Compound	Space group	Case	Theory	Theoretical band gap [eV]
Cd4ZnSe5	I-4	-	r²SCANh	1.66
ordered ScSi₁.₂₅Ge₀.₇₅	No. 8	-	revTPSS	0.00
CClN	No. 44	-	HSE03	6.76
Hf₃VRh₄	No. 139	-	HISS	0.00
Mn₂Fe₄CoNi₅	No. 25	uniaxial strain ∥ [010]: +1%, transverse dimensions constant	DFT-PBEsol	0.00
LiIrF₆	No. 166	-	DFT-HSE06	1.73
Cs₂CaMn₂Te₄	No. 12	-	DFT-HSE06	2.84
Zr₃Bi₂Sb	No. 63	uniaxial strain ∥ [010]: -4.5%, transverse dimensions constant	DFT-PBEsol	0.00
Cd3ZnHg2O6	C2/m	C2/m order with 67% unlike pairs	r²SCANh	1.71
Cu₂Ga₂Sn	No. 164	at the lattice parameters of Rh₂Ga₂Sn	HSE12	0.00
TiSi₂O₆	No. 21	at p = 5 GPa	DFT-PBEsol	4.41
InGaTeS	No. 160	Cm-type order, 100% pairs of dissimilar atoms	evGW0@PBEsol	1.17
Ni3PdPt4Pb4	I4mm	+3% biaxial strain in the (100) plane	DFT-r2SCAN	0.00
Mn₂NiIn₃	No. 123	-	PBEsol+SOC	0.00
RbTlHg₂Sb₂	No. 164	at the lattice parameters of CsTlHg₂Sb₂	DFT-PBEsol	0.00
W₂MoAl₇Co	No. 8	-	r²SCAN+rVV10	0.00